Compound	Space group	Case	Method	Remark	Result
HfNi₃Si₄	Pm	-4.5% (010) biaxial strain	r2SCAN	-	lattice constant a 4.739 angstrom; unit cell dimension b 3.673 angstrom; lattice parameter c 6.200 angstrom; D_calc 7.430 g/cc; mean NN distance 2.299 angstrom; shortest Ni nearest-neighbour distance 2.228 angstrom
Ti₃Ag₃Co₂	R3̄m	-	r2SCAN	doubtful: a missing or small moment may come from starting with too little spin, or none	V/N 15.0 Å³/atom
HfZrIr2Co2Cd2	P-4m2	on the lattice of HfZrIr2Co2In2	r2SCAN	-	bulk modulus K 161 GPa
orthorhombic magnesium silicon nitride	-	[001] axis strained uniaxially by +0.8%	PBEsol	-	hole effective mass (harmonic mean over directions) 1.423 mₑ; energy relative to the unstrained structure 0.557 meV atom⁻¹; axial stress under uniaxial loading (tensile positive) 2.218 GPa